compound, functional, remark, reaction energy (each species adsorbed separately) [eV]
EtCp* → cyclo[C(CH2CH2)CHCHCHCH]* + H* on Ru(10-11), r2SCAN+rVV10//rev-vdW-DF2, not checked against measurements, -0.39